First-principles data

Task: estimate the RPBE on rescaled r2SCAN geometries result for an extra C atom in amorphous Ti35Si22N43 (mean over cells, without zero-point energy) (remark: not checked against measurements; a most stable site has a host atom moved to another place, and a lower one may have been missed; a site's energy may be too low, if the glass itself settled; a cell of the glass isn't fully settled; the settled glass's own saddles weren't calculated, which makes the barrier unsure; for H in metallic glasses such barriers are mostly above the measured ones; a learned potential made the glass).
Answer: activation energy for diffusion 2.47 eV